compound & symmetry & system & method & shortest B-Ru interatomic distance [Å] & shortest B-Al interatomic distance [Å] & distance from B to the nearest ideal Al lattice site [Å] \\
\hline
tetragonal Al$_3$Ru$_2$ & No. 139 & V_Al–B complex, lowest-energy Al site, B coordinated by 4 Ru and 1 Al & DFT-r2SCAN & 2.13 & 2.23 & 0.70 \\